Relaxed structures from a DFT study of the reaction N-H* + N-Zr(NMe2)3* → (N)2Zr(NMe2)2* + HNMe2 (later ligand exchange; following N-H* + Zr(NMe2)4 → N-Zr(NMe2)3* + HNMe2; the grafted Zr is bonded to one NH and one NH2 of the surface) on β-Si3N4(0001) with 6.0 NH2 and 6.0 NH per nm²

They can include metastable forms, forms that only their symmetry keeps from distorting, and reference structures, such as a clean host or a free molecule. Many lattices were held, and may come from another functional. Learned potentials proposed many of the starting structures, and made any amorphous part.

A slab (4 C, 55 H, 71 N, 45 Si and 1 Zr atoms), relaxed in r2SCAN+rVV10 with the first 60 atoms held:
176
Lattice="13.1581 0 0 -6.5791 11.3953 0 0 0 25" pbc="T T F"
H 10.907 0.976 6
H 6.859 1.361 6
H 1.971 1.461 6
H 4.328 4.775 6
H 0.28 5.159 6
H 8.55 5.26 6
H -2.251 8.573 6
H 6.859 8.958 6
H 1.971 9.058 6
H 4.546 1.866 6.36
H -0.657 2.727 6.36
H 9.268 3.005 6.359
H -2.033 5.664 6.36
H 5.922 6.525 6.36
H 2.69 6.803 6.359
H 4.546 9.463 6.36
H -0.657 10.323 6.36
H -3.89 10.602 6.359
N 8.772 0 7.197
Si 10.487 0.212 7.197
Si 7.731 1.378 7.197
Si 1.52 2.207 7.197
N -0.203 2.392 7.197
N 4.609 2.426 7.197
N 8.752 2.779 7.197
N 2.193 3.798 7.197
Si 3.908 4.011 7.197
Si 1.152 5.177 7.197
Si 8.099 6.006 7.197
N -1.97 6.225 7.197
N 6.376 6.19 7.197
N 2.173 6.577 7.197
N -4.386 7.597 7.197
Si -2.672 7.809 7.197
Si 7.731 8.975 7.197
Si 1.52 9.804 7.197
N -0.203 9.989 7.197
N 4.609 10.023 7.197
N -4.406 10.375 7.197
N 4.386 0 8.649
N 10.985 1.02 8.649
N 1.97 1.372 8.649
N 6.782 1.406 8.649
Si 5.059 1.591 8.649
Si -1.152 2.42 8.649
Si 9.251 3.586 8.649
N -2.193 3.798 8.649
N 4.406 4.818 8.649
N 0.203 5.205 8.649
N 8.549 5.171 8.649
Si -1.52 5.39 8.649
Si 5.427 6.218 8.649
Si 2.672 7.384 8.649
N 4.386 7.597 8.649
N -2.173 8.617 8.649
N 1.97 8.969 8.649
N 6.782 9.003 8.649
Si 5.059 9.188 8.649
Si -1.152 10.017 8.649
Si -3.908 11.183 8.649
N 8.768 0.001 10.126
Si 10.487 0.197 10.097
Si 7.736 1.393 10.103
Si 1.508 2.211 10.096
N -0.216 2.391 10.086
N 4.617 2.412 10.096
N 8.756 2.796 10.096
N 2.194 3.801 10.143
Si 3.916 3.999 10.102
Si 1.157 5.192 10.109
Si 8.086 6.008 10.101
N -1.958 6.213 10.099
N 6.36 6.188 10.093
N 2.181 6.593 10.096
N -4.385 7.598 10.131
Si -2.663 7.798 10.105
Si 7.739 8.986 10.102
Si 1.505 9.806 10.101
N -0.219 9.988 10.094
N 4.619 10.011 10.094
N -4.395 10.387 10.096
N 10.976 1.006 11.545
N 1.968 1.374 11.541
Si -1.179 2.409 11.528
N 6.793 1.423 11.558
Si 5.073 1.584 11.557
Si 9.243 3.608 11.556
N -2.197 3.803 11.645
N 4.41 4.802 11.556
N 0.219 5.216 11.567
N 8.537 5.183 11.556
Si -1.5 5.39 11.565
Si 5.419 6.211 11.556
Si 2.67 7.408 11.554
N 4.389 7.601 11.646
N -2.167 8.6 11.559
N 1.957 8.981 11.555
N 6.802 9.022 11.559
Si 5.081 9.188 11.556
Si -1.159 10.002 11.558
Si -3.907 11.192 11.557
N -2.19 11.392 11.65
N -0.162 2.399 12.888
N 4.544 2.449 12.934
N 8.749 2.733 12.938
N 6.436 6.238 12.928
N 2.169 6.539 12.934
N -0.152 10.016 12.937
N 4.569 10.056 12.935
Si 10.481 0.232 13.014
Si 7.724 1.367 13.02
Si 1.53 2.17 13.002
Si 3.909 4.034 13.024
Si 8.129 6.022 13.018
N -1.986 6.259 12.954
Si -2.666 7.828 13.031
Si 7.73 8.974 13.026
Si 1.542 9.81 13.021
N -4.422 10.358 12.956
Si 1.127 5.195 13.051
N 8.774 0.006 13.183
N 2.185 3.797 13.22
N -4.373 7.612 13.182
H 4.172 1.826 13.649
H 9.508 2.691 13.621
H -0.572 2.979 13.616
H 2.916 6.504 13.63
H 6.099 6.925 13.605
H 4.155 9.425 13.623
H -0.501 10.682 13.627
H -2.368 5.632 13.663
H -3.691 10.348 13.666
N 10.915 1.129 14.424
N 6.721 1.305 14.429
N 4.375 4.952 14.397
N 8.682 5.186 14.427
N -2.234 8.737 14.436
N 6.723 8.885 14.428
N 2.106 8.982 14.428
H 5.354 5.193 14.469
H 11.889 1.289 14.644
N 1.907 1.637 14.585
H 6.079 2.073 14.577
H 8.357 4.237 14.558
N 0.384 5.024 14.577
H 1.789 8.033 14.579
H -1.25 8.914 14.586
H 6.061 9.636 14.569
H 1.616 0.699 14.846
H -0.308 5.689 14.898
H 10.401 0.863 15.254
H 7.214 1.072 15.281
H 3.972 4.667 15.288
H 8.61 5.721 15.283
H -2.682 8.418 15.286
H 7.219 8.665 15.283
H 2.069 9.525 15.281
Zr 1.387 3.449 15.585
H -1.837 4.046 15.887
H 3.986 2.145 16.693
H 10.832 2.614 16.8
N -0.245 3.008 16.775
C -1.617 3.458 16.781
N 2.899 3.925 16.921
H 4.976 3.549 17.14
C 3.997 3.059 17.295
H 2.009 5.765 17.407
H 3.777 5.765 17.516
H -1.835 4.076 17.669
C 2.875 5.153 17.688
H -0.57 1.223 17.879
H 1.092 1.836 17.913
C 0.038 2.144 17.904
H 3.948 2.771 18.358
H 2.81 4.958 18.771
H -0.164 2.644 18.867

A slab (4 C, 55 H, 71 N, 45 Si and 1 Zr atoms), relaxed in r2SCAN+rVV10 with the first 60 atoms held:
176
Lattice="13.1581 0 0 -6.5791 11.3953 0 0 0 25" pbc="T T F"
H 10.907 0.976 6
H 6.859 1.361 6
H 1.971 1.461 6
H 4.328 4.775 6
H 0.28 5.159 6
H 8.55 5.26 6
H -2.251 8.573 6
H 6.859 8.958 6
H 1.971 9.058 6
H 4.546 1.866 6.36
H -0.657 2.727 6.36
H 9.268 3.005 6.359
H -2.033 5.664 6.36
H 5.922 6.525 6.36
H 2.69 6.803 6.359
H 4.546 9.463 6.36
H -0.657 10.323 6.36
H -3.89 10.602 6.359
N 8.772 0 7.197
Si 10.487 0.212 7.197
Si 7.731 1.378 7.197
Si 1.52 2.207 7.197
N -0.203 2.392 7.197
N 4.609 2.426 7.197
N 8.752 2.779 7.197
N 2.193 3.798 7.197
Si 3.908 4.011 7.197
Si 1.152 5.177 7.197
Si 8.099 6.006 7.197
N -1.97 6.225 7.197
N 6.376 6.19 7.197
N 2.173 6.577 7.197
N -4.386 7.597 7.197
Si -2.672 7.809 7.197
Si 7.731 8.975 7.197
Si 1.52 9.804 7.197
N -0.203 9.989 7.197
N 4.609 10.023 7.197
N -4.406 10.375 7.197
N 4.386 0 8.649
N 10.985 1.02 8.649
N 1.97 1.372 8.649
N 6.782 1.406 8.649
Si 5.059 1.591 8.649
Si -1.152 2.42 8.649
Si 9.251 3.586 8.649
N -2.193 3.798 8.649
N 4.406 4.818 8.649
N 0.203 5.205 8.649
N 8.549 5.171 8.649
Si -1.52 5.39 8.649
Si 5.427 6.218 8.649
Si 2.672 7.384 8.649
N 4.386 7.597 8.649
N -2.173 8.617 8.649
N 1.97 8.969 8.649
N 6.782 9.003 8.649
Si 5.059 9.188 8.649
Si -1.152 10.017 8.649
Si -3.908 11.183 8.649
N 8.777 0.002 10.122
Si 10.497 0.199 10.103
Si 7.744 1.389 10.099
Si 1.507 2.213 10.086
N -0.22 2.387 10.101
N 4.615 2.416 10.096
N 8.761 2.795 10.098
N 2.19 3.8 10.119
Si 3.912 4.007 10.112
Si 1.159 5.191 10.097
Si 8.083 6.004 10.105
N -1.973 6.207 10.095
N 6.357 6.184 10.102
N 2.181 6.593 10.091
N 8.769 7.594 10.128
Si -2.671 7.795 10.1
Si 7.737 8.982 10.102
Si 1.509 9.81 10.097
N -0.217 9.985 10.093
N 4.623 10.011 10.097
N -4.397 10.382 10.091
N 1.972 1.369 11.524
Si 5.083 1.574 11.539
N 0.202 5.221 11.537
Si 2.677 7.414 11.541
N 1.963 8.987 11.546
N 10.987 1 11.562
N 6.802 1.397 11.552
Si -1.16 2.399 11.568
Si 9.248 3.605 11.56
N 4.389 4.812 11.573
N 8.539 5.179 11.561
Si -1.511 5.388 11.56
Si 5.415 6.196 11.571
N -2.175 8.593 11.556
N 6.8 9.015 11.559
Si 5.082 9.186 11.56
Si -1.163 9.991 11.551
Si -3.907 11.183 11.551
N -2.189 11.382 11.642
N -2.187 3.793 11.666
N 4.395 7.599 11.651
Si 1.555 2.22 12.95
N 4.59 2.457 12.905
N 8.743 2.732 12.939
N 2.148 6.562 12.911
N -0.155 10 12.932
N 4.568 10.053 12.941
N -4.418 10.338 12.947
Si 10.476 0.226 13.027
Si 7.731 1.362 13.013
N -0.145 2.368 12.96
Si 1.121 5.204 12.998
Si 8.112 5.999 13.033
N 6.408 6.164 12.964
N -1.978 6.258 12.954
Si -2.68 7.815 13.024
Si 7.721 8.961 13.028
Si 1.54 9.8 13.016
N 2.176 3.817 13.07
Si 3.916 4.018 13.063
N 8.769 7.594 13.177
N 2.189 11.391 13.182
H 9.496 2.69 13.628
H -0.46 3.06 13.644
H 2.858 6.554 13.639
H 4.168 9.414 13.628
H -3.672 10.289 13.641
H -0.541 10.611 13.648
H -2.342 5.63 13.671
H 6.044 6.782 13.689
H 4.793 1.961 13.762
N 10.893 1.133 14.436
H 3.034 1.168 14.436
N 8.71 5.186 14.437
N -2.25 8.731 14.432
N 6.718 8.88 14.43
N 2.089 8.98 14.429
N 6.747 1.353 14.455
N 2.12 1.605 14.498
H 11.863 1.354 14.611
H 8.394 4.24 14.599
N 0.455 5.013 14.553
H 1.743 8.05 14.619
H -1.26 8.85 14.602
H 6.065 9.636 14.585
N 4.007 4.564 14.661
H 6.422 2.259 14.773
H 1.502 0.929 14.935
H -0.197 5.696 14.919
H 4.869 4.846 15.11
H 7.205 0.885 15.228
H 10.418 0.856 15.285
H 8.665 5.735 15.286
H -2.716 8.408 15.272
H 7.2 8.628 15.284
H 2.131 9.535 15.272
Zr 2.049 4.025 15.576
H 3.305 6.804 15.767
C 3.104 6.664 16.831
N 1.061 2.764 16.937
H -0.451 4.223 17.035
N 2.499 5.377 17.097
H 2.406 1.171 17.177
H -1.029 2.561 17.241
H 2.457 7.493 17.171
H 0.696 0.712 17.348
H 4.067 6.779 17.36
C 1.434 1.515 17.546
C -0.195 3.25 17.468
C 2.33 5.216 18.527
H 1.512 1.596 18.645
H -0.17 3.375 18.565
H 1.931 4.23 18.763
H 1.649 5.978 18.945
H 3.291 5.333 19.056
